First-principles data

GGA-PBEsol run on Ga3NiLa (space group I-4m2), (100) surface plane, 4.2 Å film finished: density of electronic states g(E) within roughly 0.2 eV on either side of the Fermi level = 0.616 states/eV per atom
DFT-LDA run on Mg2TeCl2 (space group R-3m) finished: calculated largest gap near EF = 1.168 eV, calculated energy gap between occupied and unoccupied states = 1.168 eV
rev-vdW-DF2 run on LaPdZn2Si (space group Imm2), (010) surface, 8.6 Å film (remark: doubtful: it includes the strain energy of another functional's geometry) finished: surface formation energy = 1.30 J m⁻²
GGA-PBEsol run on Ir2Nb2Ca (space group I4/mmm), neutral antisite Ca on the Ir sublattice (Ca_Ir), 25-atom cell finished: density of electronic states g(E) within roughly 0.4 eV on either side of the Fermi level = 0.678 states/eV per atom
r²SCAN run on NiW9Si6 (space group C2), neutral antisite Si on the W sublattice (Si_W) (15-fold site), 32-atom cell finished: density of electronic states g(E) within roughly 0.4 eV on either side of the Fermi level = 0.465 states/eV per atom
r²SCAN run on ThCr2Si2-type RbCo2Se2 (space group I4/mmm), (100) surface, 7.6 Å film finished: net magnetization = 0.96 μB per atom
GGA-PBEsol run on TiK2F5 (space group Immm), (100) surface plane, 8.0 Å film finished: maximum local spin moment = 0.808 Bohr magnetons
GGA-PBEsol run on Cu2Pt9Co (space group P4/mmm), neutral missing Pt atom (v_Pt) (site 4 of 4), 48-atom cell, from the pure elements finished: defect formation enthalpy ΔHf = 1.68 eV
r²SCAN run on Al3Cu4W (space group P4/mmm), (110) surface plane, 5.8 Å film finished: workfunction = 4.51 eV
r²SCAN run on Rh2Ge (space group Pnma), (100) surface plane, 8.1 Å film finished: workfunction = 4.53 eV
MGGAC run on Au7Sb3 (space group P-1) finished: density of electronic states g(E) within roughly 0.4 eV on either side of the Fermi level = 0.345 states/eV per atom
PET-MAD-S 1.6+D3(BJ) (machine-learned potential) run on SrHN (space group I4mm) finished: minimum optical phonon frequency ω_min at the Γ point (imaginary modes negative) = 230.8 cm^-1
r2SCAN+SOC run on Al3RhMg2 (space group P63/mmc) finished: cell volume per atom = 16.7 Å^3/atom
vdW-DF3-opt1 run on W4VNb5 (space group P4/mmm), (101) surface plane, 12.5 Å film finished: density of electronic states g(E) within roughly 0.2 eV on either side of the Fermi level = 1.027 states/eV per atom
HSE run on Ga2Pd4HfSc (space group P-6m2) finished: density of electronic states g(E) within roughly 0.4 eV on either side of the Fermi level = 0.446 states/eV per atom
r2SCAN+rVV10 run on La2AsSb (space group P63/mmc) finished: density of electronic states g(E) within roughly 0.2 eV on either side of the Fermi level = 0.097 states/eV per atom
optB86b-vdW run on chalcopyrite AlAgSe2, substitutional Pb on the Ag site (Pb_Ag), 1 in 10 (remark: doubtful: it includes the strain energy of another functional's geometry) finished: ΔE_sub = 1.34 eV
evGW@r2SCAN run on AlIn4P3Sb2 (space group Imm2) finished: calculated band gap = 1.01 eV
SevenNet-l3i5+D3(BJ) (machine-learned potential) run on Pt2SnO6 (space group C2/m) finished: cell volume per atom = 12.7 Å^3/atom
r²SCAN run on IrV2Te6 (space group C2/m) finished: length of lattice vector a = 19.74 Å, lattice constant b = 4.030 Å, c = 5.643 Å, crystallographic density Dx = 7.841 g/cm³, mean NN distance = 2.690 Å, interaxial angle β in the conventional cell = 90.39 °
HSE run on Ca5Mg (space group P-6m2), (11-20) surface, 5.7 Å film finished: workfunction = 2.84 eV
r²SCAN run on Pd2La3Si2N3 (space group I4/mmm), substitutional Ga on the Si site (Ga_Si), 1 in 10 finished: ΔE_sub = 0.79 eV
PBEsol+DMFT run on Ru6TiScB (space group F-43m) finished: long-time d-shell moment in the paramagnet (maximum over sites) = 0.154 Bohr magnetons, instantaneous d-shell moment (maximum over sites) = 1.566 Bohr magnetons, effective mass enhancement = 1.187
r2SCAN+D3(BJ)-ATM run on SnHfMg2O6 (space group R3), neutral missing Mg atom (v_Mg) (site 2 of 2), 40-atom cell, from the pure elements finished: defect formation enthalpy ΔHf = 9.44 eV
HSE run on Ba2InO3Cl (space group P4/nmm), (100) surface, 6.3 Å film finished: surface formation energy = 0.74 J m⁻²
HSE06+D3(BJ) run on ε-GaSe, substitutional Be on the Se site (Be_Se) (site 1 of 2), 1 in 16 (remark: doubtful: it includes the strain energy of another functional's geometry) finished: ΔE_sub = 4.86 eV
GGA-PBEsol run on zincblende Si0.5Ge0.5, substitutional vanadium on the Si site, 1 in 27 (remark: doubtful: the moment doesn't fit the electron count, so bands are partly filled on this k-mesh) finished: total magnetic moment per cell = 1.75 Bohr magnetons, maximum local spin moment = 1.421 Bohr magnetons
optB88-vdW run on Cu2Au4Sr3 (space group C2/m), (110) surface plane, 8.3 Å film finished: workfunction = 3.34 eV
optB88-vdW run on LuCuSi (space group P63/mmc), (11-20) surface, 4.1 Å film finished: VBM depth below vacuum = 4.26 eV
r²SCAN run on AuAgSb2Te2 (space group Cm) finished: calculated band gap = 0.00 eV
r2SCAN+rVV10 run on Ti2CSb (space group R-3m), (11-20) surface plane, 9.6 Å film finished: density of electronic states g(E) within roughly 0.2 eV on either side of the Fermi level = 0.626 states/eV per atom
r²SCAN run on Ni7CoGe4 (space group Pm), substitutional Ag on the Ni site (Ag_Ni) (site 2 of 7), 1 in 14 finished: length of lattice vector a = 5.146 Å, lattice constant b = 3.803 Å, c = 7.267 Å, average distance from the dopant site to its 13 nearest neighbors = 2.681 Å, ΔV/V (per-atom volumes) = 2.983 %